Task: estimate the DFT-r2SCAN result for Ca3MgTe4 (P-43m).
Answer: ω_max(Γ) of the simulation cell 230.4 cm^-1 and ΔH_mix relative to MgTe (F-43m) and CaTe (F-43m) 19.79 meV per atom

Q: What does DFT-PBEsol give for Ti2NP (R3m, No. 160) (on the lattice of Ti2NAs)?
A: The density of states within about 0.2 eV of the Fermi energy is 0.158 states/eV per atom, the mean Fermi speed is 3.664 10⁵ m/s, the polarization-averaged intraband plasma energy is 2.012 eV, the Drude ħω_p (ab-plane component) is 2.017 eV, the unscreened plasma frequency along c is 2.001 eV and the direction-averaged ρλ is 48.62 10⁻¹⁶ Ω m².

Task: estimate the B1WC result for RbNaSe (P4/nmm).
Answer: calculated lowest direct band-gap energy E_dir 2.978 eV

Q: What does DFT-PBEsol give for Ag4ZrTe3S (Cm)?
A: The bulk modulus K is 48 GPa.